Simulation summary

- cubic ZrIr3 (110)/monoclinic In6S7 (100) stack: r2SCAN+rVV10 (remark: this method failed a lab check: work of separation) work of separation W_sep 2.71 J/m²
- ferroelectric orthorhombic HfO2 (110)/rhombohedral Al2O3 (01-12) stack: r2SCAN+rVV10 work of separation W_sep 2.02 J/m², shortest nearest-neighbor distance across the interface 1.82 Å, interfacial dipole energy -0.789 eV
- M'-type GdTaO4 (010)/cubic Si (110) stack, fit 2: r2SCAN+rVV10 work of separation W_sep 1.10 J/m², shortest nearest-neighbor distance across the interface 1.73 Å, interfacial dipole energy -1.50 eV
- tetragonal Ba2OTe (001)/cubic Ca3BiN (100) stack: r2SCAN+rVV10 work of separation W_sep 0.628 J/m², shortest nearest-neighbor distance across the interface 2.66 Å, interfacial dipole energy -0.386 eV
- polar orthorhombic hafnia-structured ZrO2 (210)–V (110) interface: r2SCAN+rVV10 (remark: this method failed a lab check: a work of adhesion's change between two substrates) work of separation W_sep 2.17 J/m², work of adhesion (capped at twice the metal surface energy) 2.17 J/m², Young contact angle θY 105 °
- I41md NbAs(103) on P63/mmc Ru(0001): r2SCAN+rVV10 work of separation W_sep 3.76 J/m², shortest nearest-neighbor distance across the interface 2.40 Å, contact potential -0.217 eV
- Fm-3m Cu(111) on Fm-3m CaSe(100): r2SCAN+rVV10 (remark: this method failed a lab check: work of separation) work of separation W_sep 0.967 J/m²
- orthorhombic YF3 (010)/cubic ZnS (110) stack: r2SCAN+rVV10 work of separation W_sep 0.255 J/m², shortest nearest-neighbor distance across the interface 2.12 Å, interfacial dipole energy -0.149 eV
- tetragonal XeF2 (101)/cubic GaAs (100) stack: r2SCAN+rVV10 work of separation W_sep 1.72 J/m², shortest nearest-neighbor distance across the interface 1.76 Å, interfacial dipole energy 2.53 eV
- trigonal BaMg2Bi2 (0001)/tetragonal InGaAs2 (100) [zincblende (110)] stack: r2SCAN+rVV10 work of separation W_sep 0.786 J/m², shortest nearest-neighbor distance across the interface 2.57 Å, interfacial dipole energy -0.886 eV
- half-Heusler NdPdBi (110)/cubic Si (110) stack: r2SCAN+rVV10 work of separation W_sep 1.88 J/m², shortest nearest-neighbor distance across the interface 2.41 Å, interfacial dipole energy -1.49 eV
- tetragonal NbRu (101)/fcc Cu (100) stack, fit 4: r2SCAN+rVV10 work of separation W_sep 3.89 J/m², shortest nearest-neighbor distance across the interface 2.54 Å, contact potential -0.132 eV
- Nb(110) on Ta2C(01−12) (anti-CdI2 structure): r2SCAN+rVV10 work of separation W_sep 4.05 J/m², work of adhesion (capped at twice the metal surface energy) 4.05 J/m², Young contact angle θY 50.7 °, interface spacing 1.94 Å
- InSe (0001) [P-6m2]/rhombohedral Bi2Se3 (0001) stack: r2SCAN+rVV10 work of separation W_sep 0.274 J/m², shortest nearest-neighbor distance across the interface 3.74 Å, interfacial dipole energy -0.0102 eV
- body-centered cubic Li (110)/orthorhombic ZrGe2 (021) stack, fit 3: r2SCAN+rVV10 work of separation W_sep 1.80 J/m², shortest nearest-neighbor distance across the interface 2.47 Å, contact potential -1.49 eV
- cubic PbSe (100)/rhombohedral Ca2AsI (10-14) stack, fit 2: r2SCAN+rVV10 work of separation W_sep 0.973 J/m², shortest nearest-neighbor distance across the interface 2.85 Å, interfacial dipole energy 0.617 eV